Simulation summary

Q: What does RPBE//r²SCAN+rVV10 give for the reaction HF(g) → HF(surface, split or whole) on initially bare diamond(100), with symmetric dimers (2×1), after adsorbing 7.9 HF per nm² (surface area of 1.01 nm² per cell) (remark: r2SCAN+rVV10 missed its lab check on metals; r2SCAN+rVV10's magnetism here may be an artefact)?
A: The mean reaction energy (from zero up to this coverage) is -2.66 eV and the mean reaction energy (from 4.0 per nm² up to this coverage) is -2.59 eV.

Q: What does rev-vdW-DF2//r²SCAN+rVV10 give for the reaction 1/2 F2(g) → F(surface) on F/Ag(111) with 10.4 F atoms nm⁻² adsorbed on the originally clean surface (surface area of 0.86 nm² per cell) (remark: r2SCAN+rVV10 missed its lab check; a rebuilt layer, which a real surface needn't reach)?
A: The mean reaction energy (from zero up to this coverage) is -2.27 eV and the mean reaction energy (from 7.0 per nm² up to this coverage) is -2.03 eV.

Task: estimate the HSE06//r²SCAN+rVV10 result for the reaction 1/2 F2(g) → F(surface) on initially bare GaAs(110), after adsorbing 11.8 F per nm² (1.35 nm² cell) (remark: r2SCAN+rVV10 missed its lab check on metals; a rebuilt layer, which a real surface needn't reach).
Answer: mean reaction energy (from zero up to this coverage) -3.34 eV and mean reaction energy (from 8.9 per nm² up to this coverage) -3.28 eV

Q: What does rev-vdW-DF2//r²SCAN+rVV10 give for the reaction H2O(g) → O(surface) + H2(g) on O/ZrN(100) with 14.3 O atoms nm⁻² adsorbed on the originally clean surface (surface area of 0.84 nm² per cell) (remark: not checked against measurements; a rebuilt layer, which a real surface needn't reach; the slab may be too thin)?
A: The mean reaction energy (from zero up to this coverage) is -1.15 eV.